Simulation summary

| Crystal | Symmetry | System | Method | Remark | Result |
|---|---|---|---|---|---|
| BHOC(CH<sub>3</sub>)(CHC(CH<sub>3</sub>)(O))* → acac* + BH* on Ir(211) | - | acac: acetylacetonate | harmonic transition-state theory on RPBE//rev-vdW-DF2 | - | log10(k<sub>1</sub>/s⁻¹), forward step, T = 200 °C 4.1; log10(k<sub>1</sub>/s⁻¹), forward step, T = 300 °C 5.6; log10(k<sub>1</sub>/s⁻¹), forward step, T = 400 °C 6.7; 300 °C reverse rate constant per site at unit coverages, log10(k/s⁻¹) 0.3 |
| cubic NiAl (nickel monoaluminide) | Pm-3m | P trapped at a vacancy of Ni | r2SCAN | not checked against measurements | log₁₀(N<sub>vac</sub>/N<sub>host</sub>) for a trapped P fraction of 0.5 at T = 100 °C -42.4; log₁₀(N<sub>vac</sub>/N<sub>host</sub>) for a trapped P fraction of 0.5 at T = 400 °C -23.3; log₁₀(N<sub>vac</sub>/N<sub>host</sub>) for a trapped P fraction of 0.5 at T = 800 °C -14.5 |
| F on O's site in amorphous In-Ga-Zn oxide (In:Ga:Zn = 3:1:1) | - | at an O site originally bonded to Ga at 1.87 Å, In at 2.18 Å, In at 2.25 Å, In at 2.30 Å | HSE06 | a learned potential made the glass; not checked against measurements; one site in one model | reaction energy for filling the oxygen vacancy with ½F<sub>2</sub> (charge state 0 → +1, Fermi level at the CBM, negative if favorable) -4.41 eV; reaction energy for filling the oxygen vacancy with ½F<sub>2</sub> (charge state +2 → +1, Fermi level at the CBM, negative if favorable) -4.58 eV |
| wurtzite AlN with 50% Lu on the cation sublattice | - | single-domain, fully relaxed Al<sub>24</sub>Lu<sub>24</sub>N<sub>48</sub> supercell, one special quasi-random structure | r2SCAN | not checked against measurements | elastic stiffness coefficient c11 (Voigt notation) 224 GPa; elastic stiffness coefficient c12 (Voigt notation) 127 GPa; elastic stiffness coefficient c13 (Voigt notation) 125 GPa; elastic stiffness coefficient c33 (Voigt notation) 171 GPa; elastic stiffness coefficient c44 (Voigt notation) 88 GPa |